Simulation summary

* pair of neutral O and Ga atoms in vacuum, lowest-lying state found, central collision (b = 0), energy in the centre-of-mass frame: scalar-relativistic ωB97M-V (remark: not checked against measurements) closest-approach distance at 1000 eV 0.3938 angstrom, closest-approach distance at 3000 eV 0.2505 angstrom
* oxygen vacancy in amorphous In–Ga–O (In:Ga = 3:1), site-averaged, Fermi level at the conduction band minimum (n-type limit), ½O2 reference: HISS (remark: a learned potential made the glass; not checked against measurements; some of its traps are shallow in r2SCAN, and may ionise in a larger cell) formation energy in charge state 0 3.99 eV
* amorphous Ga-Zn-O with Ga:Zn = 1:2, 24 Ga atoms, melt-quench model no. 1, without defects: HSE06 on r²SCAN geometries (remark: such values missed their lab check; a learned potential made the glass) site-averaged absolute value of C_Q for ⁷¹Ga (all Ga sites) 15.4 MHz, magnitude of the ⁷¹Ga quadrupole coupling constant C_Q averaged over the 21 atoms with 4 O nearest neighbors 15.4 MHz, magnitude of the ⁷¹Ga quadrupole coupling constant C_Q averaged over the 3 atoms with 5 O nearest neighbors 15.5 MHz
* S-doped wurtzite Zn0.67Mg0.33O (2.08% anion substitution), cell and ions relaxed to zero stress, single Zn32Mg16O47S SQS cell: DFT-PBEsol (remark: not checked against measurements) longitudinal wave velocity along the c axis at constant electric displacement 6.66 km s⁻¹
* aqueous reaction H2O + H8O12Si4 (SMILES O[Si]1(O)O[Si](O)(O)O[Si](O)(O)O[Si](O)(O)O1) → Si(OH)3(OSi(OH)2(OSi(OH)2(OSi(OH)3))), in pure water, 1 M undissociated molecules, continuum solvation only: DLPNO-CCSD(T)/CBS//B3LYP-D4 plus ωB97M-V/SMD solvation (remark: checked against only a few measurements) Δ_rG(25 °C) 18.5 kJ/mol
* indium(III) phosphide in F-43m, #216, held under 8 GPa hydrostatic compression: DFT-PBEsol cell parameter a 5.693 angstrom [experiment: InP (cubic, F-43m) at ambient pressure: a = 5.87 Å (single crystal)]
* fcc Ir(001)/C (6.8 atoms/nm²)/fcc Ir(001) interface, stacking from bottom to top, close-packed rows parallel: DFT-PBEsol (remark: the same calculation in r2SCAN missed its lab check; an idealized interface) W_sep at the weakest cut 4.79 J/m^2
* low-density amorphous InGaZnO4 (5.53 g/cm³) containing one interstitial O2 molecule, relative to O2 in the gas phase, Fermi level at the CBM, averaged over positions next to voids: DFT-r2SCAN (remark: a learned potential made the glass; not checked against measurements, and a related check on crystals missed; without dispersion) formation energy in charge state 0 0.11 eV, formation energy in charge state -1 -0.12 eV, formation energy in charge state -2 -0.26 eV
* bare TiSi2 (001) substrate (C54 phase), intact adsorbed OH, areal coverage of 0.64 per square nanometer: r²SCAN on r²SCAN+rVV10 geometries (remark: the thin slab distorts; the surface is metastable, as it has a lower form) work function after adsorption 3.72 eV
* wurtzite GaN with 41.7% Sc on the cation sublattice, cell and ions relaxed to zero stress, single Ga28Sc20N48 SQS cell: DFT (LDA) (remark: not checked against measurements) longitudinal wave velocity along the c axis at constant electric displacement 6.77 km s⁻¹
* aluminium antimonide, sulfur substitutional on antimony (SSb), μ_i = μ_i(pure element) for every species: DFT-HSE06 (remark: not checked against measurements) formation energy with the Fermi level at midgap -0.24 eV, ground-state defect charge for E_F − E_V = E_g/2 1 e, formation energy E_f of the defect with charge +1 for a Fermi level at the top of the valence band -1.12 eV, formation energy E_f of the defect with charge 0 for a Fermi level at the top of the valence band 0.38 eV
* reaction cyclo[CH(SiCl)CHCHCHCH]* → cyclo[CH(Si)CHCHCHCH]* + Cl* on Si-terminated ZrSi2(021) (axes c < a < b): r²SCAN+rVV10//rev-vdW-DF2 (remark: the same calculation in rev-vdW-DF2 missed its lab check) E_TS − E_IS, with the adsorbed reactant as initial state 0.57 eV
* bond scission of adsorbed COOH that gives COH* and O* on nickel (111): optB88-vdW//rev-vdW-DF2 (remark: not checked against measurements) surface reaction energy ΔE, each adsorbate in its own cell -0.23 eV
* gaseous ZrMeCl, name: chloro(methyl)zirconium: ωB97M-V//ωB97X-D3(BJ) (remark: not checked against measurements; a ground state's spin is unsure) adiabatic ionization energy 6.62 eV, VEA 0.94 eV, electron affinity (adiabatic) 1.10 eV
* otherwise clean Si(001)-(2×1) surface, reaction GeH3* → GeH2* + H* (decomposition of an adsorbed fragment; the group's H moves to a surface Si atom that is bonded to its site, and its Ge atom bonds to a surface Si atom that is bonded to its site) at neighbouring atoms of two dimers in one row (Si-GeH3 and Si-H), 2.36 nm² surface cell: r²SCAN+rVV10 (remark: a state with two lone dangling bonds may have a lower, spin-polarized form; the path was followed in a higher electronic state) H-Si bond length of the newly formed bond in the product 1.50 angstrom, Ge-Si bond length of the newly formed bond in the product 2.38 angstrom
* zinc-blende AlP in F-43m, O on P's site, charge +1, O relaxed off the site, no free-carrier scattering, 1e20 defects/cm³: PBEsol (partly with r²SCAN force constants) + T-matrix and Boltzmann transport (remark: the same calculation in r2SCAN missed its lab check on dopants that give free carriers; the defect's scattering is probably a little low) 300 K lattice thermal conductivity with phonon MFPs boundary-limited to 20 nm 8.85 W/m·K, 300 K lattice thermal conductivity with phonon MFPs boundary-limited to 100 nm 16.5 W/m·K, 300 K lattice thermal conductivity with phonon MFPs boundary-limited to 1000 nm 27.4 W/m·K
* triply charged cation [Bi(C3H4N2)(H2O)7]³⁺ in water, dodecahedral, singlet, ligand bound by 1 ring N, protonated at ring N; ligand, in any protonation state: pyrazole: ωB97M-V/SMD//B3LYP-D4 with 12 explicit outer waters Σq_IAO(outer H2O) 0.73 e
* non-crystalline SiO2, one Cl2 molecule, saddle-point configuration at one amorphous cell's Si9O9 ring bottleneck, nearest atom 2.13 Å from the center in the gas-free matrix, minimum penetrant–matrix distance Cl–O 2.70 Å: r²SCAN+rVV10 (remark: a learned potential made the glass) net molecular charge (Bader) 0.00 e, molecular bond distance d_mol 1.976 angstrom, maximum atomic displacement of the glass 0.69 angstrom, strain energy of the glass network 0.99 eV
* aqueous B(OH)2-OB(OH)2 + HF reaction (B–O cleavage, B2O3 cluster model), 3 additional explicit water molecules, 1 M etchant, associative mechanism: PBE0-D3(BJ)/SMD//B3LYP-D4 (remark: this method missed its lab check; in ωB97M-V/SMD it lies below a neighboring minimum, so is no barrier from that side) TS2 free energy referenced to the free reactants (H-transfer step, T = 25 °C) 26.5 kJ/mol
* pair of neutral In and Hg atoms in vacuum, spin treatment: unrestricted, state: lowest found: scalar-relativistic r²SCAN ⟨S**2⟩ at r = 1.5 Å 0.76, ⟨S**2⟩ at r = 1.6 Å 0.76, ⟨S**2⟩ at r = 1.8 Å 0.76, ⟨S**2⟩ at r = 2 Å 0.76, ⟨S**2⟩ at r = 2.2 Å 0.76, ⟨S**2⟩ at r = 2.4 Å 0.76
* rocksalt titanium monocarbide, monocrystalline with (001) top facet, current flow in the plane of that facet and normal to [110], zero surface specularity: r²SCAN + a Boltzmann size-effect model (remark: not checked against measurements; its bulk resistivity comes from a calculation that missed its lab check) film resistivity ρ at t = 5 nm, T = 295 K 26.2 uOhm cm, film resistivity ρ at t = 10 nm, T = 295 K 19.9 uOhm cm, film resistivity ρ at t = 20 nm, T = 295 K 16.0 uOhm cm
* otherwise hydrogen-covered silicon (001)-(2×1) surface, reaction SiH3CH3(g) → SiH3* + CH3* (dissociative adsorption) at the two atoms of one dimer (bare Ge and bare Ge), 2.36 nm² surface cell: transition-state theory on r²SCAN+rVV10 (remark: this method missed its lab check on barriers) log10[k(800 °C)/s⁻¹], starting from the adsorbed state 5.3, log10[k(1000 °C)/s⁻¹], starting from the adsorbed state 6.4
* amorphous Ga2O3: DFT-HSE06 (remark: a learned potential made the glass; this method's gaps are too narrow, to judge by measurements; larger cells give narrower gaps) theoretical bandgap with tail states included 3.57 eV
* Ru(0001)-(2×2) with 0.25 ML of O in hcp sites, C atom (bonded to H, O and C, and to Ru of the surface) of intact adsorbed butanal, areal coverage of 0.99 per square nanometer: r²SCAN ΔSCF on r²SCAN+rVV10 geometries (remark: not checked against measurements) core-level C 1s binding-energy shift (relative to C bonded to H, O and C in gaseous butanal, after adding the adsorbate-free surface's work function) -3.95 eV, initial-state part of the C 1s shift (relative to C bonded to H, O and C in gaseous butanal, after adding the adsorbate-free surface's work function) 0.06 eV, final-state (screening) part of the C 1s shift (relative to C bonded to H, O and C in gaseous butanal, after adding the adsorbate-free surface's work function) -4.01 eV
* free-standing (001) slab of polar orthorhombic (Pca21) Hf0.5Zr0.5O2 with 7 cation layers, bulk P ∥ c, alternating Hf/Zr planes, unpassivated, faces labeled by P as cut: HSE06 on r²SCAN+rVV10 geometries (remark: not checked against measurements) energy of the uncleaved crystal above the bulk monoclinic phase (space group P21/c) 67.1 meV per cation
* N-vacancy defect near the interface of an amorphous Al2O3 film on amorphous Si3N4, z = 0.2 Å into a-Si3N4 (z = 0 at interface 2), bonding neighbors: 2 Al, 2 Si: TASK (remark: one site in one model; the same calculation in HSE06 missed its lab check) effective electron correlation energy, U_eff, of the defect in charge state 0 0.49 eV
* gas-phase reaction SiH2I2 → SiHI + HI: r²SCAN-D4//PBE0-D3(BJ) (remark: the same calculation in ωB97M-V missed its lab check on main-group barriers; the saddle lies below the separated products) one-step enthalpy of activation, 298 K 248.6 kJ/mol
* reaction Al(N(CH3)2)3* → Al(N(CH3)2)2* + N(CH3)2* on Al-terminated RuAl(100): rev-vdW-DF2 (remark: this method missed its lab check) E_TS − E_IS, with the adsorbed reactant as initial state 0.80 eV, E_a,app (from the gas-phase reactant) -2.16 eV
* nickel monotelluride in R-3m, #166, r²SCAN geometry: LAK + Boltzmann transport with a constant mean free path (remark: not checked against measurements; without dispersion, so weakly bound layers or chains may lie too far apart) orbital MR (B ⊥ I, Bλ = 100 T nm, three-axis average) 0.58 %, orbital MR (B ⊥ I, Bλ = 1000 T nm, three-axis average) 20 %, longitudinal orbital magnetoresistance Δρ/ρ at Bℓ = 100 T nm, averaged over three axes 0.24 %, longitudinal orbital magnetoresistance Δρ/ρ at Bℓ = 1000 T nm, averaged over three axes 8.3 %
* MgO(111) pre-hydroxylated to 13.1 bridging OH/nm², with 3.3 OH/nm² subsequently displaced by Cl, 0.92 nm² surface cell: r²SCAN+rVV10 (remark: from a provisional projection) mean Cl-Mg ICOHP for added chlorine bonded to 3 Mg -1.11 eV, ⟨ICOBI⟩(Cl–Mg), added Cl, CN_Mg = 3 0.13
* amorphous oxide with a metal composition of In:Ga:Zn = 1:1:2, In atom (bonded to 6 O; 2.82 Å from the defect) at interstitial H (charge -1; as a hydroxyl; nearest metals Ga at 2.3 Å, Zn at 2.4 Å, Zn at 2.5 Å, Ga at 2.6 Å and In at 2.8 Å): DFT-r2SCAN (remark: such values missed their lab check, which had only other elements; a learned potential made the glass; metals trap two of the electrons, and in HSE06 such forms are almost never as stable as charge +1; includes a lasting rearrangement of the glass; the sign means little, as η is near 1) QCC C_Q for In-115 -179 MHz, EFG asymmetry parameter η 0.96
* the gas-phase dissociative ionization e⁻ + TiClBr2 → TiBr2⁺ + Cl + 2 e⁻: CCSD(T)//ωB97X-D3(BJ) (remark: not checked against measurements) thermochemical onset at 0 K 12.50 eV